hybrid DFT (HSE06) gives the (001) surface of Ca2BiF in P4/nmm (8.8 Å film) an electron affinity of 1.90 eV.
DFT (r2SCAN) predicts that a neutral vacant N site (site 4 of 5) in monoclinic Al2Ga4N5P in Cm (supercell size: 36 atoms) has a mean outward shift of the defect site's first shell of neighbours of 0.036 Å and a largest shift of a host atom of 0.341 Å.
DFT-PBEsol gives the orthorhombic Al3Zr2 (100) surface in Fdd2 (9.6 Å thick film) a work function of 3.92 eV.
DFT-PBEsol gives a Ce-on-Ti substitution in hexagonal TiS in P63/mmc (substituted fraction x = 1/18) a density of states within about 0.4 eV of the Fermi level of 0.751 states/eV per atom.
hybrid DFT (HSE06) predicts that the trigonal Zn2Rh3Sb (11-20) surface in P-3m1 (8.7 Å thick film) (remark: doubtful: it includes the strain energy of another functional's geometry) has a surface energy of 1.31 J/m².
HISS predicts that the tetragonal Al2Cu2Ca (100) surface in I4/mmm (6.2 Å thick film) (remark: doubtful: it includes the strain energy of another functional's geometry) has a surface energy of 1.14 J/m².
rev-vdW-DF2 predicts that a Sb-on-Se substitution in a sheet of MoWS3Se (substituted fraction x = 1/6) (remark: doubtful) has a work function of 5.46 eV.
HSE12s predicts that tetragonal In7CuLa2 in P4mm has a density of states within about 0.4 eV of the Fermi level of 0.318 states/eV per atom.
HISS predicts that a 2D form of PtLaI has a calculated widest gap near the Fermi level of 1.478 eV and a calculated gap between filled and empty levels of 1.478 eV.
hybrid DFT (HSE06) gives orthorhombic Bi2S2Se in Immm a calculated smallest direct gap of 1.495 eV.
HSEsol gives the monoclinic La6NO5 (010) surface in C2/m (16.3 Å thick film) (remark: doubtful: it includes the strain energy of another functional's geometry) a surface energy of 1.36 J/m².
rMS-RPBEl predicts that tetragonal Ga6Sr in P4/mmm has a density of states within about 0.4 eV of the Fermi level of 0.291 states/eV per atom.
hybrid DFT (HSE06) predicts that the tetragonal AlPt5Mg4 (101) surface in P4/mmm (8.6 Å thick film) has a calculated band gap of 0.00 eV.
hybrid DFT (HSE06) gives a neutral Se antisite on the Te site (next to 3 Ge) in rhombohedral Sn2Ge3Se2Te3 in R3m (40-site supercell, all Δμ = 0 relative to the elemental phases) (remark: doubtful: it includes the strain energy of another functional's geometry) a formation energy of -0.18 eV.
OFR2 predicts that a neutral O interstitial in Nb2RuPd5 in Pbam (32-atom cell) has a density of states within about 0.4 eV of the Fermi level of 0.500 states/eV per atom.
DFT (r2SCAN) predicts that Ga substituting for Sn in Ag4Sn2Se5 in C2/m (1 in 6) has a lattice constant a of 7.212 Å, a lattice constant b of 4.165 Å, a lattice constant c of 18.39 Å, a mean distance from the doped site to its 6 nearest neighbours of 2.719 Å and a change in volume per atom of -1.513 %.
optPBE-vdW gives the (11-20) surface of KLuO2 in P63/mmc (8.4 Å film) an ionization energy of 3.24 eV.
rev-vdW-DF2 gives the (001) surface of NaAsS2 in C2/c (11.0 Å film) (remark: doubtful: it includes the strain energy of another functional's geometry) a surface energy of 0.27 J/m².
r²SCAN+D3(BJ)-ATM predicts that a Re-on-Ti substitution in monoclinic TiS3 in P21/m (substituted fraction x = 1/8) has a net spin moment of the cell of 1 μB and a largest spin moment on one atom of 0.197 μB.
hybrid DFT (HSE06) gives orthorhombic GaO in Immm a volume of 13.5 Å³ per atom.
hybrid DFT (HSE06) gives the orthorhombic TeSe (010) surface in P212121 (6.6 Å thick film) a calculated band gap of 1.01 eV. Experimentally, bulk Se0.5Te0.5 (alloy, P3121) has an optical gap of 0.75 eV (approximate, nominal composition, optical absorption).
hybrid DFT (HSE06) gives an Y-on-La substitution in tetragonal Co4LaCaGe4 in P4/mmm (substituted fraction x = 1/4) a substitution energy of -0.18 eV.
PET-OMat-S (machine-learned potential) predicts that the orthorhombic AgAsS (001) surface in Pnma (14.8 Å thick film) has a surface energy of 0.70 J/m².
DFT (r2SCAN) predicts that the (101) surface of CaIr2Zn4 in I4/mmm (8.2 Å film) has a work function of 4.76 eV.